DFT results

Mo(PO$_4$)F in C2/m, #12 (300 K) was studied in r²SCAN+U, where its phonon thermal conductivity in the a direction inside one 100 nm grain equals 3.4 W/m-K, its grain-interior phonon thermal conductivity parallel to b at 100 nm grain size equals 5.7 W/m-K and its lattice thermal conductivity along the c axis within a single 100 nm grain equals 3.0 W/m-K.
Within r²SCAN+rVV10, CuGaI$_4$ in I$\bar{4}$, #82 (300 K) is found to have a phonon thermal conductivity in the a direction inside one 100 nm grain of 0.57 W/m-K, a grain-interior phonon thermal conductivity parallel to b at 100 nm grain size of 0.57 W/m-K and a lattice thermal conductivity along the c axis within a single 100 nm grain of 0.93 W/m-K.
Within r2SCAN, Cu$_{11}$V$_6$O$_{26}$ in P$\bar{1}$, #2 (300 K) is found to have a phonon thermal conductivity in the a direction inside one 100 nm grain of 1.6 W/m-K, a grain-interior phonon thermal conductivity parallel to b at 100 nm grain size of 1.3 W/m-K and a lattice thermal conductivity along the c axis within a single 100 nm grain of 2.2 W/m-K.
Within r2SCAN, Ba$_3$Rh$_2$MoO$_9$ in P6$_3$/mmc, #194 (600 K) is found to have a phonon thermal conductivity in the a direction inside one 100 nm grain of 2.0 W/m-K, a grain-interior phonon thermal conductivity parallel to b at 100 nm grain size of 2.0 W/m-K and a lattice thermal conductivity along the c axis within a single 100 nm grain of 2.3 W/m-K.
Y$_4$C$_7$ in P2$_1$/c, #14 (600 K) was studied in r2SCAN, where its phonon thermal conductivity in the a direction inside one 100 nm grain equals 3.1 W/m-K, its grain-interior phonon thermal conductivity parallel to b at 100 nm grain size equals 2.2 W/m-K and its lattice thermal conductivity along the c axis within a single 100 nm grain equals 2.1 W/m-K.
Mg$_2$GeSe$_4$ in I$\bar{4}$2m, #121 (600 K) was studied in r²SCAN+rVV10, where its phonon thermal conductivity in the a direction inside one 100 nm grain equals 1.3 W/m-K, its grain-interior phonon thermal conductivity parallel to b at 100 nm grain size equals 1.3 W/m-K and its lattice thermal conductivity along the c axis within a single 100 nm grain equals 1.8 W/m-K.
Within r2SCAN, Ca$_5$MgS$_6$ in C2/m, #12 (600 K) is found to have a phonon thermal conductivity in the a direction inside one 100 nm grain of 3.1 W/m-K, a grain-interior phonon thermal conductivity parallel to b at 100 nm grain size of 3.0 W/m-K and a lattice thermal conductivity along the c axis within a single 100 nm grain of 3.1 W/m-K.
KZnP in P6$_3$/mmc, #194 (300 K) was studied in r2SCAN, where its phonon thermal conductivity in the a direction inside one 100 nm grain equals 6.0 W/m-K, its grain-interior phonon thermal conductivity parallel to b at 100 nm grain size equals 6.0 W/m-K and its lattice thermal conductivity along the c axis within a single 100 nm grain equals 2.1 W/m-K.
Ca2MgSbAs in Cmc21 (at 300 K) was studied in r²SCAN+rVV10, where its phonon thermal conductivity in the a direction inside one 100 nm grain equals 2.9 W/m-K, its grain-interior phonon thermal conductivity parallel to b at 100 nm grain size equals 1.5 W/m-K and its lattice thermal conductivity along the c axis within a single 100 nm grain equals 1.8 W/m-K.
Within r²SCAN+U, CoInTeO$_6$ in P312, #149 (300 K) is found to have a phonon thermal conductivity in the a direction inside one 100 nm grain of 11 W/m-K, a grain-interior phonon thermal conductivity parallel to b at 100 nm grain size of 11 W/m-K and a lattice thermal conductivity along the c axis within a single 100 nm grain of 9.3 W/m-K.
ordered In$_{0.2}$Al$_{0.8}$Sb in Imm2, #44 (300 K) was studied in r²SCAN+rVV10, where its phonon thermal conductivity in the a direction inside one 100 nm grain equals 9.1 W/m-K, its grain-interior phonon thermal conductivity parallel to b at 100 nm grain size equals 4.0 W/m-K and its lattice thermal conductivity along the c axis within a single 100 nm grain equals 5.7 W/m-K.
Within r2SCAN, K$_2$Te$_2$O$_5$ in P2$_1$/c, #14 (300 K) is found to have a phonon thermal conductivity in the a direction inside one 100 nm grain of 0.91 W/m-K, a grain-interior phonon thermal conductivity parallel to b at 100 nm grain size of 0.83 W/m-K and a lattice thermal conductivity along the c axis within a single 100 nm grain of 1.3 W/m-K.
Ba3In(BO3)3 in R-3 (at 300 K) was studied in r2SCAN, where its phonon thermal conductivity in the a direction inside one 100 nm grain equals 1.7 W/m-K, its grain-interior phonon thermal conductivity parallel to b at 100 nm grain size equals 1.7 W/m-K and its lattice thermal conductivity along the c axis within a single 100 nm grain equals 2.1 W/m-K.
K$_2$ZrO$_3$ in Pnma, #62 (300 K) was studied in r2SCAN, where its phonon thermal conductivity in the a direction inside one 100 nm grain equals 3.0 W/m-K, its grain-interior phonon thermal conductivity parallel to b at 100 nm grain size equals 1.2 W/m-K and its lattice thermal conductivity along the c axis within a single 100 nm grain equals 1.2 W/m-K.
Pd2CrO6 in P-1 (at 600 K) was studied in r²SCAN+rVV10, where its phonon thermal conductivity in the a direction inside one 100 nm grain equals 12 W/m-K, its grain-interior phonon thermal conductivity parallel to b at 100 nm grain size equals 4.1 W/m-K and its lattice thermal conductivity along the c axis within a single 100 nm grain equals 5.7 W/m-K.
YPdAs in Pnma, #62 (300 K) was studied in r2SCAN (remark: metallic, and in good metals electrons carry most of the heat; the lattice part leaves out scattering by electrons, so may be too high), where its phonon thermal conductivity in the a direction inside one 100 nm grain equals 1.3 W/m-K, its grain-interior phonon thermal conductivity parallel to b at 100 nm grain size equals 1.9 W/m-K and its lattice thermal conductivity along the c axis within a single 100 nm grain equals 1.3 W/m-K.